Simulation summary

compound & functional & remark & electron barrier height [eV] & hole barrier height [eV] \\
\hline
Fm-3m CoSi2(111) on R-3m YOF(0001) & r2SCAN+rVV10 with HSE06 band edges & this method failed a lab check: a barrier's change between two metals on one substrate & 2.67 & 3.99 \\
TiSi on Si (100), with interfacial Zn & r2SCAN with HSE06 band edges & this method failed its lab check & 0.50 & 0.61 \\